Task: estimate the scalar-relativistic LDA result for an isolated system of one neutral fluorine atom and one neutral argon atom (lowest state found, impact parameter b = 0, vs. E$_{cm}$) (remark: not checked against measurements).
Answer: r$_{min}$ at 1 eV 1.630 Å, r$_{min}$ at 3 eV 1.475 Å, r$_{min}$ at 10 eV 1.225 Å, r$_{min}$ at 30 eV 0.986 Å, r$_{min}$ at 100 eV 0.760 Å and r$_{min}$ at 300 eV 0.569 Å

Q: What does scalar-relativistic CCSD(T) give for an isolated system of one neutral xenon atom and one neutral hafnium atom (lowest state found, impact parameter b = 0, vs. E$_{cm}$) (remark: not checked against measurements)?
A: The r$_{min}$ at 300 eV is 1.009 Å.

Task: estimate the scalar-relativistic MP2 result for an isolated pair of neutral Ti and Lu atoms (lowest electronic state found, head-on collision, by centre-of-mass energy) (remark: not checked against measurements; far from CCSD(T), as second order isn't enough).
Answer: r$_{min}$ at 3 eV 1.711 Å, r$_{min}$ at 10 eV 1.510 Å and r$_{min}$ at 30 eV 1.296 Å

Q: What does scalar-relativistic LDA give for an isolated system of one neutral silicon atom and one neutral copper atom (lowest state found, impact parameter b = 0, vs. E$_{cm}$) (remark: not checked against measurements)?
A: The r$_{min}$ at 1 eV is 1.562 Å, the r$_{min}$ at 3 eV is 1.488 Å, the r$_{min}$ at 10 eV is 1.327 Å, the r$_{min}$ at 30 eV is 1.113 Å, the r$_{min}$ at 100 eV is 0.876 Å and the r$_{min}$ at 300 eV is 0.678 Å.